Computed values

According to r²SCAN, Cd3ZnHg2O6 in C2/c has an electron effective mass m* of 0.55 m_e.

At the HSE12 level, BaCo2Si in P63/mmc (-3.6% biaxial strain in the (0001) plane, other dimensions held) shows a DOS near EF (about ±0.2 eV) of 0.294 states/eV per atom, a spin polarization near the Fermi level of -25.71 % and a maximum local spin moment of 1.911 μB.